First-principles data

At the HSE06 level, Mn on Ga's site next to P on N's site in wurtzite GaN (P63mc) (charge +1, spin 3/2, about Cs symmetry, nucleus: Ga with 4 N at 1.92 to 1.99 Å, 2.92 Å from the atom with the most spin) (remark: the isotropic part lacks core polarization) shows a principal value of A(⁶⁹Ga) closest to zero of 17.9 MHz, a middle principal value of A(⁶⁹Ga) by magnitude of 18.0 MHz and a ⁶⁹Ga A-tensor eigenvalue of largest magnitude of 21.2 MHz.
At the HSE06 level, Br on the O site (BrO) in beta-gallium sesquioxide (charge +2, spin 1/2, on the O site with 3 Ga at a mean 1.91 Å, about C1 symmetry, nucleus: Ga with 5 O at 1.90 to 2.07 Å and 1 Br at 2.49 Å, 3.83 Å from the atom with the most spin) (remark: this charge is never the stable one; the isotropic part lacks core polarization) shows a principal value of A(⁶⁹Ga) closest to zero of -8.68 MHz, a middle principal value of A(⁶⁹Ga) by magnitude of -9.28 MHz and a ⁶⁹Ga A-tensor eigenvalue of largest magnitude of -9.71 MHz.